First-principles data

When ZnTi5 in P-6m2 is calculated with PBEsol, the C33 is 203.1 GPa, the C44 is 10.83 GPa, the direction-averaged ωp is 3.352 eV, the ωp (basal plane) is 3.730 eV, the ħω_p,c is 2.425 eV and the ρ × λ (directional average) is 14.34 10⁻¹⁶ Ω m².
When Mg6ZnSe3Te4 in R3m is calculated with PBEsol, the C33 is 70.28 GPa, the C44 is 11.12 GPa, the ν_VRH is 0.350, the longitudinal sound velocity vl (polycrystalline) is 3.951 km/s, the speed of sound (shear waves, polycrystal) is 1.897 km/s and the Debye temperature from elastic wave velocities is 205.8 K.
When Ti6AgSb2 in P-62m is calculated with PBEsol, the C33 is 155.6 GPa, the C44 is 71.29 GPa, the ν_VRH is 0.310, the longitudinal sound velocity vl (polycrystalline) is 5.521 km/s, the speed of sound (shear waves, polycrystal) is 2.898 km/s and the Debye temperature from elastic wave velocities is 369.0 K.
We ran PBEsol on SrFe2P2 in I4/mmm and found that its C33 is 90.10 GPa, its C44 is 62.50 GPa, its highest phonon frequency at q = 0 for the cell used in the calculation is 433.4 cm⁻¹, its ν_VRH is 0.229, its longitudinal sound velocity vl (polycrystalline) is 5.782 km/s and its speed of sound (shear waves, polycrystal) is 3.429 km/s.
We ran PBEsol on IrPtCu in P4/nmm and found that its C33 is 313.1 GPa, its C44 is 148.8 GPa, its ν_VRH is 0.290, its longitudinal sound velocity vl (polycrystalline) is 4.839 km/s, its speed of sound (shear waves, polycrystal) is 2.631 km/s and its Debye temperature from elastic wave velocities is 367.0 K.
We ran PBEsol on AlB4N5 in I-4m2 and found that its C33 is 682.2 GPa, its C44 is 280.5 GPa, its ν_VRH is 0.183, its empirical-model Hv is 40.59 GPa, its longitudinal sound velocity vl (polycrystalline) is 14.11 km/s and its speed of sound (shear waves, polycrystal) is 8.786 km/s.
We ran PBEsol on AgSbF4 in P4/mmm and found that its C33 is 114.1 GPa, its C44 is 15.50 GPa, its ν_VRH is 0.365, its longitudinal sound velocity vl (polycrystalline) is 4.485 km/s, its speed of sound (shear waves, polycrystal) is 2.066 km/s and its Debye temperature from elastic wave velocities is 285.1 K.
When SrCa3Cu2 in P4mm is calculated with PBEsol, the C33 is 47.19 GPa, the C44 is 15.22 GPa, the direction-averaged ωp is 4.226 eV, the ωp (basal plane) is 4.118 eV, the ħω_p,c is 4.433 eV and the ρ × λ (directional average) is 14.67 10⁻¹⁶ Ω m².
We ran PBEsol on La3Zn2Al in P4/mmm and found that its C33 is 70.65 GPa, its C44 is 38.75 GPa, its direction-averaged ωp is 4.239 eV, its ωp (basal plane) is 4.095 eV, its ħω_p,c is 4.514 eV and its ρ × λ (directional average) is 12.46 10⁻¹⁶ Ω m².
When RhCu in P4mm is calculated with PBEsol, the C33 is 238.4 GPa, the C44 is 128.2 GPa, the direction-averaged ωp is 4.965 eV, the ωp (basal plane) is 5.261 eV, the ħω_p,c is 4.313 eV and the ρ × λ (directional average) is 7.626 10⁻¹⁶ Ω m².
When Hf2Co in I4/mcm is calculated with HSE06, the C33 is 256.6 GPa, the C44 is 36.94 GPa and the ν_VRH is 0.402.
When HfCoNiSi3 in R3m is calculated with PBEsol, the C33 is 265.3 GPa, the C44 is 50.54 GPa, the ν_VRH is 0.334, the longitudinal sound velocity vl (polycrystalline) is 5.879 km/s, the speed of sound (shear waves, polycrystal) is 2.936 km/s and the Debye temperature from elastic wave velocities is 403.9 K.